Computed values

formula	symmetry	system	method	remark	result
gas-phase dissociation TiMeF3⁻ → TiMeF2 + F⁻	-	-	ωB97M-V//ωB97X-D3(BJ)	not checked against measurements	dissociation energy at 0 K 3.95 eV
dissociation of adsorbed Sc(C2H5)Cl2 into adsorbed Sc(C2H4)Cl2 and H on the Al/Sc-terminated Al3Sc(111) surface	-	-	optB88-vdW//rev-vdW-DF2	the same calculation in rev-vdW-DF2 missed its lab check; the barrier may be too low, as DFT didn't follow the whole path	transition-state energy relative to the adsorbed reactant 0.81 eV
2×1-reconstructed Si(100) slab with both atoms of every dimer singly Cl-terminated	-	C atom (in C3H6O2; bonded to 2 O and C, and to Si of the surface) of reacted EtCOOH (inserted into a surface Si-Si bond), 0.85 nm⁻² coverage	HSE06 ΔSCF on r²SCAN+rVV10 geometries	not checked against measurements; other products may be lower	core-level C 1s binding-energy shift (relative to C bonded to 2 O and C in gaseous EtCOOH) -2.63 eV
surface reaction HBr* + O* → OH* + Br* on the Si-terminated Mo3Si(110) surface	-	-	r²SCAN+rVV10//rev-vdW-DF2	not checked against measurements	reaction energy at infinite separation of the adsorbed species -1.11 eV
180° wall with an (010) wall plane in the polar o-phase (Pca2_1) of HfO2	-	reversed tetragonal pattern, in-register polar layers, locally Pbca, under -2% biaxial strain across the polar axis	PBEsol	not checked against measurements; a lower form on the path isn't counted	γDW -68.5 mJ/m²; energy barrier for rigid translation of the entire wall by one step, O crossing the cation plane 210.4 mJ/m²
(101)-oriented α-cristobalite SiO2 with a single-silanol surface concentration of 4.9 × 10¹⁴ cm⁻²	-	O atom (in Cl3HHfLaO2; bonded to Hf and La) of the adsorbed product of the step La-O-H* + HfCl4 → La-O-HfCl3* + HCl (earlier: LaCp3 binds at O-H and loses Cp as CpH, then H2O replaces the grafted group's Cp with OH, releasing CpH (twice)), 0.61 nm⁻² coverage	r²SCAN ΔSCF on r²SCAN+rVV10 geometries	its lab check passed, but had no case like this; the product may have lower forms	O 1s XPS binding energy referred to the vacuum level of the surface before adsorption and calibrated to a single measured peak 535.42 eV; O 1s core-level shift with respect to the substrate line -2.55 eV; O 1s core-level shift excluding final-state screening, relative to the same line of the substrate -1.24 eV; screening component of the substrate-referenced oxygen 1s binding-energy shift -1.31 eV
decomposition of adsorbed CCHCHCHC to adsorbed CHCHC and adsorbed CHC on the Ru(0001) surface	-	-	rev-vdW-DF2	not checked against measurements	reaction energy at infinite separation of the adsorbed species 0.61 eV
SiH2Cl2 adsorbed on bare Mo(110)	-	coverage 0.89 per nm², reacted: split into SiH2 (on Mo) and 2 × Cl (on Mo), 2 Si-Cl bonds opened	rev-vdW-DF2	the same calculation in r2SCAN+rVV10 missed its lab check; other products may be lower	reactive adsorption energy from the gas (negative if exothermic) -4.33 eV
LuB12	Fm-3m	DFT-r2SCAN optimised crystal structure	HSE06	-	specific Sharvin conductance, (001) plane 0.364 ×10¹⁵ S/m²; specific Sharvin conductance, (110) plane 0.414 ×10¹⁵ S/m²; specific Sharvin conductance, (111) plane 0.423 ×10¹⁵ S/m²
GaAl7N8	Cm	titanium dopant on a gallium site, atomically ordered alloy	DD-RSH-CAM	this method missed its lab check on levels	emission linewidth at 300 K for hole capture by the 0 charge state 0.69 eV
O-covered TiN(100) at a coverage of 11.2 O atoms/nm², starting from the clean surface	-	removal of one surface atom as TiO2(g), 0.71 nm² surface cell	r²SCAN+rVV10	not checked against measurements; a rebuilt layer, which a real surface needn't reach; an upper bound; the slab may be too thin	removal energy at the easiest site found, with any ligands taken from the surface 9.35 eV
amorphous In-Ga-Zn oxide (In:Ga:Zn = 1:3:2)	-	Ga atom (bonded to 4 O; 3.85 Å from the defect) at an O vacancy holding one H (charge -1; as H on metal; the missing O was bonded to 2 Ga and 1 Zn; nearest metals Zn at 1.2 Å, Ga at 1.8 Å, Ga at 2.2 Å, Zn at 3.1 Å and Zn at 3.6 Å)	r²SCAN	such values missed their lab check; a learned potential made the glass; metals trap two of the electrons, and in HSE06 such forms are almost never as stable as charge +1; includes a lasting rearrangement of the glass	⁷¹Ga NMR quadrupolar coupling parameter C_Q -22.8 MHz; quadrupole asymmetry parameter η 0.17
gas-phase dissociation Zr(vinyl)Cl3⁺ → ZrCl3 + C2H3⁺	-	-	ωB97M-V//ωB97X-D3(BJ)	not checked against measurements	dissociation energy at 0 K 2.43 eV
Ag	Fm-3m	Pb on Ag's site at the intrinsic stacking fault on (111)	r²SCAN (VASP)	not checked against measurements	ΔE_seg (site adjacent to the fault plane, nearest position, negative = segregation favored) -0.035 eV
Ir	Fm-3m	interstitial He at the coherent twin boundary on (111)	r²SCAN	-	net atomic charge of He from Bader analysis, lowest-energy site in the fault -0.10 e; shortest interatomic distance from He at its lowest-energy position in the fault 1.716 Å; Bader charge of He far from the fault -0.10 e; nearest-neighbor distance of He far from the fault 1.756 Å; ΔV_rel at a site remote from the fault plane 7.6 Å^3
RbAu4In2	I4/mcm	r2SCAN structure	LAK	-	(ρ₀λ)_a, constant mean free path 27.6 ×10⁻¹⁶ Ω m²; c-axis ρ₀λ figure of merit in the constant-mean-free-path approximation 11.6 ×10⁻¹⁶ Ω m²; resistivity × mean free path (constant MFP, based on direction-averaged conductivity) 18.9 ×10⁻¹⁶ Ω m²
gas-phase reaction e + PbS → S⁺ + Pb + 2e	-	-	B2GP-PLYP-D3(BJ)//ωB97X-D3(BJ)	not checked against measurements; an atom's spin-orbit lowering may be too small	0 K thermochemical threshold energy 14.15 eV
polar orthorhombic (Pca21) HfO2 with Mg on 3.12% of the cation sites and compensating vacancies on 1.56% of the O sites	-	(111) film at -3% biaxial strain, one quasi-random Hf31MgO63 cell	PBEsol	not checked against measurements	lattice constant a 5.154 Å; b-axis lattice parameter 4.973 Å; c-axis length 5.007 Å
amorphous In-Zn-O with In:Zn = 1:3	-	O atom (neighbours Zn at 1.89 Å (which has 4 O), Zn at 1.98 Å (5 O), In at 2.13 Å (6 O), In at 2.22 Å (4 O); 3.19 Å from the defect) at an O vacancy (charge 0; the missing O was bonded to 2 In and 2 Zn; nearest metals Zn at 1.5 Å, In at 1.9 Å, In at 2.4 Å, Zn at 2.6 Å and Zn at 3.0 Å)	LAK on r²SCAN geometries	such values missed their lab check; a learned potential made the glass; it may ionize in a larger cell; includes a lasting rearrangement of the glass; the sign means little, as η is near 1	electric quadrupole coupling constant C_Q of the O-17 nucleus 2.35 MHz; quadrupole asymmetry parameter η 0.90
elementary step SiCl2F2* + * → SiClF2* + Cl* on NiSi2(111) with Si termination	-	-	RPBE//rev-vdW-DF2	-	transition-state energy relative to the gas-phase reactant 1.15 eV
layered hexagonal GaN alloyed with Zn and Si (8.33% and 8.33% of the cation sublattice, respectively), flat layers imposed	-	fully relaxed Ga40Zn4Si4N48 supercell, one special quasi-random structure	LDA	not checked against measurements	energy relative to the wurtzite phase 449.9 meV per formula unit
alpha-As2Se3	-	antimony dopant on a selenium site, Wyckoff position 4e, coordinated by 2 As at 2.45 Å on average	HSE06	-	distance between Sb and its nearest neighbor As in the -1 charge state 2.65 Å; distance of the Sb atom from the lattice site, charge -1 0.40 Å
Sn-for-Ti substitution at the (100) 180° domain wall of tetragonal PbTiO3	-	pseudomorphic to SrTiO3, q = 0, defect coordinates (0.5, 0.5, 0.5) referred to the non-polar parent structure, defect coverage of one per 65 Å² of wall, planar wall displacement	r²SCAN+rVV10	not checked against measurements	energy barrier for the domain wall to step through the defect in the easier direction 0.190 eV; activation energy of the single wall step that crosses the defect, taken in the harder direction 0.191 eV; overall DW propagation barrier across the defect site (easier direction) 0.432 eV; largest overall uphill energy for the domain wall to get past the defect, harder of the two directions 0.433 eV; total barrier to moving the same area of domain wall with no defect present 0.317 eV
CH2OH(a) → HCHO(a) + H(a) on the (110) face of CsCl-prototype RuSi terminated by both Ru and Si	-	-	r²SCAN+rVV10//rev-vdW-DF2	not checked against measurements	reaction energy at infinite separation of the adsorbed species -0.12 eV